Simulation summary

Task: estimate the r²SCAN result for Ce6Si4S17 (space group P-1).
Answer: spin moment per Ce atom 1.00 μ_B

Q: What does RPBE give for CeN (space group Fm-3m)?
A: The spin moment per Ce atom is 0.37 μ_B.

Q: What does B3LYP give for WCeO4Cl (space group Pc)?
A: The spin moment per Ce atom is 0.95 μ_B.

Task: estimate the LAK result for hexagonal AlCe3.
Answer: spin moment per Ce atom 1.19 μ_B